Crystal, Symmetry, System, Method, Remark, Result
Au3IrPd8Sn12, "P2/m, no. 10", -, r²SCAN, -, volume per atom 20.6 Å³/atom
Mg3Sc8Se16Zn, "P-4m2, no. 115", -, r2SCAN+rVV10, -, volume per atom 24.4 Å³/atom
HgB4Se4, P-3m1, -, r²SCAN, -, volume per atom 18.3 Å³/atom
Co2Se3, Pbcn, -, optB88-vdW, -, theoretical density 7.19 g cm⁻³; E_compound − E_competing phases 19 meV per atom; total density of states (TDOS) at EF 0.38 per eV per atom
Ba8O7(O2), P4/mbm, -, r²SCAN, -, formation energy -2.62 eV per atom
AsNbRu, "Pnma, no. 62", -, r²SCAN, -, formation energy -0.56 eV per atom
Tb2Fe2NiSi5, Ibam, (021) surface, r²SCAN, -, work function 4.14 eV
AlCuLi2, "F-43m, no. 216", (1 1 0)-oriented surface, r²SCAN, -, surface formation energy 1.01 J/m^2
As2LaNi2, "Pnma, no. 62", "(1 1 3)-oriented surface, non-spin-polarized", r²SCAN, -, work function 3.90 eV
Pb2HfO4, P42/mbc, -, r²SCAN, -, conduction-band effective mass 0.55 m0
B2Pd5, "P-3m1, no. 164", (10-10)-oriented surface, r²SCAN, -, work function 4.84 eV
AsPd4S7, "P2_1, no. 4", -, r²SCAN, -, theoretical density 5.32 g cm⁻³; E_compound − E_competing phases 35 meV per atom; cohesive energy Ec 3.66 eV per atom; total density of states (TDOS) at EF 0.21 per eV per atom
GaReSi, "Fdd2, no. 43", (1 1 3)-oriented surface, r²SCAN, may be polar, surface formation energy 1.84 J/m^2
AsCuIn2Te2, "I-4m2, no. 119", -, HSE06, -, calculated VBM–CBM gap 0.63 eV
CdGe3Se4, R3m, -, r2SCAN+rVV10, -, volume per atom 23.1 Å³/atom
Ni5Zn4Si2, Immm, -, r²SCAN, -, theoretical density 7.69 g cm⁻³; E_compound − E_competing phases 70 meV per atom; cohesive energy Ec 3.80 eV per atom; total density of states (TDOS) at EF 0.44 per eV per atom